First-principles data

Task: estimate the HISS result for NbWCo4 in #216.
Answer: magnetic moment 1.32 Bohr magnetons per atom

Q: What does BEEF-vdW give for a Pt_Ir center in Sc4Ir2In in #166 (1/8 substitution) (remark: doubtful: it includes the strain energy of another functional's geometry)?
A: The ΔE_sub is -0.41 eV.

Task: estimate the PET-OMat-S (machine-learned potential) result for the (100) surface of SrRu2Ge2 in I4/mmm (8.6 Å film).
Answer: surface energy σ 1.50 J/m^2

Task: estimate the HSE06 result for In5Al2Sb7 in #1.
Answer: calculated widest band gap in the vicinity of the Fermi level 0.881 eV and calculated energy gap between occupied and unoccupied states 0.881 eV

Task: estimate the PBEsol result for a (101)-oriented surface of Fe2PtPdNi2 in #123 (5.1 Å thin film).
Answer: N(E) within ~0.2 eV of E_F 1.176 states/eV per atom, spin polarization around the Fermi energy -59.22 % and maximum local spin moment 2.936 μ_B

Q: What does rVV10 give for Bi6S11I in #1 (middle impurity pair)?
A: The calculated widest band gap in the vicinity of the Fermi level is 0.941 eV and the calculated energy gap between occupied and unoccupied states is 0.941 eV.

Q: What does r²SCAN+rVV10 give for a sheet of WSnS4 in Pmmn (1 layer)?
A: The average distance from each atom to its closest neighbor is 2.445 Å, the z_max − z_min of the atomic positions is 3.112 Å, the unit cell dimension a is 3.357 Å and the cell parameter along the b axis is 6.227 Å.

Q: What does PBEsol give for a Vac_Ti^{×} center in MgHfTi2O7 in #5 (33-atom supercell)?
A: The net spin magnetization integrated over the cell is 4 μ_B and the maximum local spin moment is 0.897 μ_B.

Task: estimate the HSE06 result for a (100) film of Ca2Pd2Bi (about 8 Å thick (on the ordered crystal's own axes), with Ba for the outermost Ca).
Answer: calculated band gap E_g 0.00 eV

Q: What does r²SCAN+rVV10 give for the (110) surface of MnCoCdSi in P4mm (5.8 Å film)?
A: The magnetic moment is 1.06 Bohr magnetons per atom.

Task: estimate the LDA result for AgCuHgGeTe4 in #82.
Answer: calculated energy gap between occupied and unoccupied states 0.000 eV

Q: What does vdW-DF3-opt1 give for Sc2Cu2Zn3 in C2/m?
A: The calculated band gap E_g is 0.00 eV.

Q: What does mBEEF give for a Mg_Ag^{×} center in BaMg6Ag2 in #123 (relative to the pure elements, supercell of 36 atoms) (remark: doubtful: it includes the strain energy of another functional's geometry)?
A: The formation enthalpy is 0.76 eV.

Task: estimate the PBEsol result for a (110) film of FeCoZn (about 10 Å thick).
Answer: magnetic moment 1.27 Bohr magnetons per atom

Task: estimate the HSE06 result for Zn2CdInGa2 in #99 (remark: doubtful: it includes the strain energy of another functional's geometry).
Answer: ZnInGa–ZnCdGa mixing energy (P4/nmm endmembers as reference) 3.906 meV atom⁻¹

Task: estimate the HSE06 result for a (010)-oriented surface of Bi3AsS3 in #11 (6.2 Å thin film).
Answer: calculated band gap E_g 0.42 eV

Task: estimate the LDA result for HfPd2Ag in #123 (remark: doubtful: it includes the strain energy of another functional's geometry).
Answer: formation energy per atom -0.57 eV/atom

Q: What does PET-OMat-S (machine-learned potential) give for YNp3Sb4 in #221?
A: The Hill shear modulus is 26.24 GPa, the Hill Young's modulus E_H is 67.99 GPa, the highest Γ-point phonon frequency of the simulation cell is 155.4 cm^-1, the NpSb–YSb mixing energy (Fm-3m endmembers as reference) is 6.481 meV atom⁻¹ and the Hill-averaged Poisson ratio is 0.296.

Q: What does HSEsol give for the (110) surface of OsAl in Pm-3m (12.7 Å film)?
A: The N(E) within ~0.2 eV of E_F is 0.615 states/eV per atom.

Q: What does r2SCAN give for Ca3Al2Ge4 in #12?
A: The V/N is 22.2 Å^3/atom.

Q: What does HSE06 give for a Va_V^{×} center in Zr2V3W in #166 (relative to the pure elements, supercell of 24 atoms) (remark: doubtful: it includes the strain energy of another functional's geometry)?
A: The formation enthalpy is 2.60 eV.

Task: estimate the TPSSh result for Sc substituting for Sn in Cd2SnO4 in Pbam (1 in 4).
Answer: calculated widest band gap in the vicinity of the Fermi level 1.404 eV, calculated energy gap between occupied and unoccupied states 0.000 eV, net spin magnetization integrated over the cell 1 μ_B and maximum local spin moment 0.153 μ_B

Task: estimate the HSE06 result for a (100)-oriented surface of AgInBi in #71 (8.3 Å thin film).
Answer: calculated band gap E_g 0.00 eV

Q: What does r²SCAN+rVV10 give for the (010) surface of K2BC3N3 in Fdd2 (10.0 Å film)?
A: The surface energy σ is 0.29 J/m^2.